DFT results

formula & method & remark & thermodynamic threshold energy at 0 K [eV] \\
\hline
gas-phase dissociative electron attachment e⁻ + ZnMe2(PH3) → ZnMe(PH3)⁻ (as loosely held pieces) + CH3 & r²SCAN-D4//ωB97X-D3(BJ) & not checked against measurements & 2.15 \\